Compound & Symmetry & System & Functional & Remark & Result \\
\hline
Ti2Co & - & (001) film, about 10 Å thick ({100} on the underlying cubic axes), with V for the outermost Ti & DFT (PBEsol) & doubtful & density of states N(E) averaged over approximately E_F ± 0.2 eV 1.440 states/eV per atom; largest local magnetic moment (spin contribution) 1.503 μ_B \\
IrLa3 & - & (100) thin film, around 11 Å in thickness & r2SCAN meta-GGA & - & density of states N(E) averaged over approximately E_F ± 0.2 eV 1.286 states/eV per atom \\
BiCaCu(110) surface & F-43m & slab thickness = 11.6 Å & DFT (PBEsol) & - & density of states N(E) averaged over approximately E_F ± 0.2 eV 0.106 states/eV per atom \\
Fe2Ni6Pd & - & (001) thin film, film thickness ~7 Å, plane indexed on the ordered lattice, Co replacing the outermost Ni atoms & r2SCAN meta-GGA & - & density of states N(E) averaged over approximately E_F ± 0.2 eV 0.955 states/eV per atom; spin polarisation in the vicinity of the Fermi level -69.87 %; largest local magnetic moment (spin contribution) 3.053 μ_B \\
CuPbY & - & (10-10) thin film, around 8 Å in thickness & MS0 & - & density of states N(E) averaged over approximately E_F ± 0.2 eV 0.573 states/eV per atom \\
SeSiY2(10-10) surface & R-3m & slab thickness = 4.7 Å & DFT (PBEsol) & - & density of states N(E) averaged over approximately E_F ± 0.2 eV 0.770 states/eV per atom \\
AuPdSn2Sr(100) surface & P4/nmm & slab thickness = 4.7 Å & DFT (PBEsol) & doubtful & density of states N(E) averaged over approximately E_F ± 0.2 eV 0.600 states/eV per atom \\
Al2CGa(10-10) surface & P63/mmc & slab thickness = 10.6 Å & DFT (PBEsol) & - & density of states N(E) averaged over approximately E_F ± 0.2 eV 0.186 states/eV per atom \\
PtIn2 & - & (101) film, about 11 Å thick, with Al for the outermost In & r2SCAN meta-GGA & doubtful & density of states N(E) averaged over approximately E_F ± 0.2 eV 0.468 states/eV per atom \\
SbScSr(100) surface & P4/nmm & slab thickness = 6.8 Å & DFT (PBEsol) & - & density of states N(E) averaged over approximately E_F ± 0.2 eV 1.064 states/eV per atom \\
InTi3(100) surface & I4/mmm & slab thickness = 6.0 Å & vdW-DF3-opt2 & - & density of states N(E) averaged over approximately E_F ± 0.2 eV 1.707 states/eV per atom \\
CMg2Ni4(001) surface & I41/amd & slab thickness = 5.6 Å & r2SCAN meta-GGA & - & density of states N(E) averaged over approximately E_F ± 0.2 eV 0.773 states/eV per atom \\